Simulation summary

[DD-PBE0 on r2SCAN geometries] interstitial Au impurity in a-Si:H with hydrogen concentration of 10 at.%, q = 0, average of the lowest-energy sites of the cells (remark: not checked against measurements; a learned potential made the glass; charge or spin leaves the guest in some cells; the glass settled further in some cells): solution energy relative to a free gold atom = -3.03 eV